DFT results

DFT (LDA) gives a (110)-oriented surface of NiCu2Zn3 in P4/mmm, #123 (thickness t = 7.5 Å) a surface formation energy of 2.28 J/m^2.
HISS predicts that a (110)-oriented surface of HfZr4Ag in P4/mmm, #123 (thickness t = 4.4 Å) has an electron work function of 3.93 eV.
DFT-r2SCAN predicts that the point defect Pb_Si (3-fold site) in Sc3Cu4Si4 in C2/m, #12 (on 1 of 12 sublattice sites) has a cell length a of 7.571 angstrom, a length of lattice vector b of 13.15 angstrom, a length of lattice vector c of 3.966 angstrom, a ⟨d⟩ from the doped site to its 3 NNs of 2.614 angstrom and a relative change in volume per atom of 2.544 %.
DFT-PBEsol gives a neutral La vacancy (site 2 of 2) in La2ScZrAs4 in P2/m (32-atom cell) a density of states within about 0.4 eV of the Fermi energy of 0.249 states/eV per atom.
vdW-DF-cx gives a (11-20) film of Sr2LaTe3 (about 9 Å thick ({110} on the underlying cubic axes)) a density of states within about 0.2 eV of the Fermi energy of 0.327 states/eV per atom.
HISS predicts that the point defect Pt_Ga^{×} (site 1 of 3) in Ca2Pt3InGa4 in P-4m2, #115 (30 atoms per supercell) has a density of states within about 0.4 eV of the Fermi energy of 0.353 states/eV per atom.
DFT-r2SCAN gives the (100) surface of Ta2Si in Pnma (16.8 Å film) an electron work function of 3.73 eV.
r²SCAN+D3(BJ) predicts that a sheet of InSb2Se in R3m (1 layer) (remark: doubtful) has an electron work function of 5.49 eV.
HISS predicts that the point defect Te_I (site 1 of 2) in NbBr2I2 in Immm, #71 (on 1 of 16 sublattice sites) has a theoretical largest energy gap near the Fermi level of 1.634 eV, a theoretical occupied-unoccupied gap of 1.634 eV, a total magnetic moment per cell of 1 μB and a max. atomic spin moment m_s of 0.454 μB.
DFT-HSE06 gives a (010)-oriented surface of ordered ZnS0.25Se0.75 in Cm, #8 (thickness t = 5.9 Å) an average nearest-neighbor distance ⟨d_NN⟩ of 2.359 angstrom, a film thickness t from the outermost nuclear positions of 4.316 angstrom and a shortest interatomic contact of 2.271 angstrom.
DFT-r2SCAN predicts that a (010) surface slab of Ru2Si (approximately 8 Å thick, with Co on the outermost Ru sites) has a density of states within about 0.2 eV of the Fermi energy of 0.617 states/eV per atom, a spin polarization ratio near the Fermi energy of -17.41 % and a max. atomic spin moment m_s of 1.770 μB.
MACE-MPA-0 (machine-learned potential) gives a (10-11)-oriented surface of Na2ThAs2 in P-3m1, #164 (thickness t = 6.9 Å) a surface formation energy of 1.07 J/m^2.
optPBE-vdW gives a (100)-oriented surface of La2Sc2Bi2P in I4/mmm, #139 (thickness t = 12.1 Å) a density of states within about 0.2 eV of the Fermi energy of 1.126 states/eV per atom.
AM05 predicts that the point defect Al_Lu^{×} in LuCuAl in P31m, #157 (27 atoms per supercell) has a density of states within about 0.4 eV of the Fermi energy of 0.482 states/eV per atom.
WC gives TiNbMoAl2 in P-1, #2 a density of states within about 0.4 eV of the Fermi energy of 0.741 states/eV per atom.
DFT-r2SCAN predicts that a (010)-oriented surface of Mg2AgInSe4 in Cm, #8 (thickness t = 8.5 Å) has an ionisation energy of 5.79 eV.
DFT-HSE06 gives a (001)-oriented surface of ZrTiSn in I4/mmm, #139 (thickness t = 7.8 Å) (remark: doubtful: it includes the strain energy of another functional's geometry) a surface formation energy of 1.37 J/m^2.
BEEF-vdW predicts that the point defect Si_Ga in ordered YCu2Ga0.5Al1.5 in P-4m2, #115 (on 1 of 4 sublattice sites) has a density of states within about 0.4 eV of the Fermi energy of 0.483 states/eV per atom.
PBEsol+SOC gives HoCsSe2 in R-3m a total magnetic moment per atom of 0.97 μ_B/atom.
vdW-DF-C09 predicts that a (001)-oriented surface of LaIrAl2 in Cmcm, #63 (thickness t = 11.0 Å) has an electron work function of 3.60 eV.
r²SCAN+D3(BJ)-ATM gives the point defect V_As^{×} (next to 3 Pd and 6 Y) in YPdAs in P31m, #157 (27 atoms per supercell) (remark: doubtful: the moment doesn't fit the electron count, so bands are partly filled on this k-mesh) a total magnetic moment per cell of 0.555 μB and a max. atomic spin moment m_s of 0.034 μB.
v2-sregTM gives BaTaO3 in Pm-3m, #221 a density of states within about 0.4 eV of the Fermi energy of 0.239 states/eV per atom.
r²SCAN+rVV10 predicts that Bi substituting for Sn in HfSnS2Se2 in P-3m1 (1 in 4) has a theoretical largest energy gap near the Fermi level of 0.524 eV and a theoretical occupied-unoccupied gap of 0.000 eV.
HSE12s predicts that a (11-20)-oriented surface of ordered Zr0.5Ti0.5B2 in P6/mmm, #191 (thickness t = 7.7 Å) (remark: doubtful: it includes the strain energy of another functional's geometry) has a surface formation energy of 4.06 J/m^2.